DFT results

crystal; symmetry; system; theory; result
cubic KMgBO₃; P2₁3, #198; -; r2SCANh; net moment 0.00 μB/atom
orthorhombic Ag₂HgGeSeS₃; Pmn2₁, #31; bands: hse06, direction: fastest, kelvin: 300, field: 100, length: 50; ensemble Monte Carlo (on r2SCAN's valleys corrected by HSE06); "mean velocity of electrons over their first 50 nm at 100 kV/cm 3.00 10⁷ cm/s; electron mobility along the field by Monte Carlo 620 cm²/(V s)"
rhombohedral NaScTe₂; R3̄m, #166; -; PBEsol, with the gap widened to HSE06's; "electronic permittivity with the gap widened to HSE06's 7.9; static permittivity with the gap widened to HSE06's 19.0"
tetragonal ZrTa₄N; I4/mmm, #139; spin-orbit: if heavy; the bands' velocities (r2SCAN, with PBEsol's spin-orbit correction); plasma energy in r2SCAN, with any correction for spin-orbit coupling 5.16 eV
orthorhombic HfMoO₄; Cmmm, #65; -; DFT-r2SCAN; "density 7.78 g/cm³; energy above competing phases 128 meV/atom; cohesive energy 6.72 eV/atom"
tetragonal barium squarate; I4/mcm, #140; -; DD-RSH-CAM with spin-orbit coupling; calculated excess of the least direct gap over the band gap by DD-RSH-CAM 0.08 eV
Y10Sn3Te3; P-62m; -; DFT-r2SCAN; "shear modulus 39 GPa; Young's modulus 97 GPa"
orthorhombic CaTi₂SnO₆; Amm2, #38; -; DFT-r2SCAN; least direct gap in r2SCAN, from whose bands the model starts 1.87 eV
Sc2AsS; R-3m; wavelength: 633, thickness: 10; r2SCAN, from the optical spectrum; plasma energy of the free electrons 4.93 eV
tetragonal Sc₄OsPt₃; P4/mmm, #123; (103) face; DFT-r2SCAN; work function 3.73 eV
orthorhombic cadmium metastannate; Pnma, #62; -; DFT-r2SCAN; net moment 0.00 μB/atom
tetragonal Hf₄RhHg; P4/mmm, #123; -; DFT-PBEsol; net moment 0.00 μB/atom